Calculations on Cd2 Mg1 Te4 Zn1 (space group Pmm2) with GW (G₀W₀@HSE06) yield a computed E_gap of 2.4 eV.

Calculations on K4PdPtS4 (space group Cm) with revPBE0 yield a bulk modulus B_0 of 34 GPa.